Calculated properties

formula & symmetry & theory & result \\
\hline
UPt2Ge2 & P4/nmm & r²SCAN & D(E$_{F}$) with spin-orbit interaction 0.48 per eV per atom \\
TaV & Cmcm, No. 63 & r²SCAN & D(E$_{F}$) with spin-orbit interaction 0.68 per eV per atom; E$_{coh}$ (SOC) 6.14 eV atom⁻¹ \\
Pt$_{3}$Cu & R$\bar{3}$m, No. 166 & r²SCAN & D(E$_{F}$) with spin-orbit interaction 1.08 per eV per atom; E$_{coh}$ (SOC) 4.92 eV atom⁻¹ \\
ThFe$_{2}$Ge$_{2}$ & I4/mmm, No. 139 & r²SCAN & D(E$_{F}$) with spin-orbit interaction 0.36 per eV per atom \\
La$_{6}$PtSb$_{2}$ & P$\bar{6}$2m, No. 189 & r2SCAN+rVV10 & D(E$_{F}$) with spin-orbit interaction 0.74 per eV per atom \\
MoRh$_{2}$Ir & Cmcm, No. 63 & r²SCAN & D(E$_{F}$) with spin-orbit interaction 0.74 per eV per atom \\
Ir$_{2}$MnAl & P4/mmm, No. 123 & r²SCAN & D(E$_{F}$) with spin-orbit interaction 0.42 per eV per atom; E$_{coh}$ (SOC) 5.62 eV atom⁻¹ \\
ScRh$_{2}$Pt & P4/mmm, No. 123 & r²SCAN & D(E$_{F}$) with spin-orbit interaction 0.79 per eV per atom; E$_{coh}$ (SOC) 5.74 eV atom⁻¹ \\
La$_{2}$RhPt$_{7}$P & Amm2, No. 38 & r²SCAN & D(E$_{F}$) with spin-orbit interaction 0.45 per eV per atom; E$_{coh}$ (SOC) 5.71 eV atom⁻¹ \\
Ta$_{5}$RuPt$_{4}$ & P4/mmm, No. 123 & r²SCAN & D(E$_{F}$) with spin-orbit interaction 0.68 per eV per atom; E$_{coh}$ (SOC) 7.01 eV atom⁻¹ \\
LaNiIrGe$_{2}$ & P4/nmm, No. 129 & r²SCAN & D(E$_{F}$) with spin-orbit interaction 0.36 per eV per atom \\
Ta6Al7 & R-3m & r²SCAN & D(E$_{F}$) with spin-orbit interaction 0.60 per eV per atom; E$_{coh}$ (SOC) 5.71 eV atom⁻¹ \\
Hf$_{4}$FeNiP$_{2}$ & Pm, No. 6 & r²SCAN & D(E$_{F}$) with spin-orbit interaction 0.54 per eV per atom; E$_{coh}$ (SOC) 5.91 eV atom⁻¹ \\
Ta$_{3}$W$_{3}$B$_{4}$ & Amm2, No. 38 & r²SCAN & D(E$_{F}$) with spin-orbit interaction 0.32 per eV per atom; E$_{coh}$ (SOC) 7.63 eV atom⁻¹ \\
W$_{4}$Mo$_{5}$ & I4/mmm, No. 139 & r²SCAN & D(E$_{F}$) with spin-orbit interaction 0.43 per eV per atom \\
Hf3NiSb7 & Pnma & r²SCAN & D(E$_{F}$) with spin-orbit interaction 0.26 per eV per atom \\
Sc$_{2}$HfIr$_{5}$B$_{2}$ & P4/mbm, No. 127 & r²SCAN & D(E$_{F}$) with spin-orbit interaction 0.21 per eV per atom; E$_{coh}$ (SOC) 6.78 eV atom⁻¹ \\
AgSn$_{2}$ & I4/mmm, No. 139 & r²SCAN & D(E$_{F}$) with spin-orbit interaction 0.38 per eV per atom \\
Zr2Pt4Al3 & Cmce & r²SCAN & D(E$_{F}$) with spin-orbit interaction 0.51 per eV per atom; E$_{coh}$ (SOC) 5.84 eV atom⁻¹ \\
Yb$_{2}$Pd$_{6}$In$_{13}$ & C2/m, No. 12 & r²SCAN & D(E$_{F}$) with spin-orbit interaction 0.58 per eV per atom \\
Ba3Ga2Sb4 & C2/m & r2SCAN+rVV10 & D(E$_{F}$) with spin-orbit interaction 0.14 per eV per atom \\
Ta$_{6}$MnGa & Pm$\bar{3}$, No. 200 & r²SCAN & D(E$_{F}$) with spin-orbit interaction 0.63 per eV per atom \\
Sc6Mn2Sb & Immm & r²SCAN & D(E$_{F}$) with spin-orbit interaction 0.61 per eV per atom \\
Sc$_{3}$Sb$_{2}$O$_{2}$ & C2/m, No. 12 & r²SCAN & D(E$_{F}$) with spin-orbit interaction 0.15 per eV per atom \\
La2Pd3AuSi4 & P-4m2 & r²SCAN & D(E$_{F}$) with spin-orbit interaction 0.40 per eV per atom \\
Ba6PdSb2N & P21/c & r2SCAN+rVV10 & D(E$_{F}$) with spin-orbit interaction 0.22 per eV per atom \\
Sc$_{12}$Ni$_{6}$Te & Im$\bar{3}$, No. 204 & r²SCAN & D(E$_{F}$) with spin-orbit interaction 0.74 per eV per atom \\
Mg$_{6}$PtGa$_{2}$ & P$\bar{6}$2m, No. 189 & r²SCAN & D(E$_{F}$) with spin-orbit interaction 0.36 per eV per atom \\
La2Pd4PtSn3 & P-4m2 & r²SCAN & D(E$_{F}$) with spin-orbit interaction 0.56 per eV per atom \\
Au$_{2}$GeBi & R3m, No. 160 & r²SCAN & D(E$_{F}$) with spin-orbit interaction 0.43 per eV per atom \\
Hf$_{3}$NbSn$_{2}$C$_{2}$ & P3m1, No. 156 & r²SCAN & D(E$_{F}$) with spin-orbit interaction 0.45 per eV per atom \\
Ba2Pd3Au & R-3m & r²SCAN & D(E$_{F}$) with spin-orbit interaction 0.58 per eV per atom \\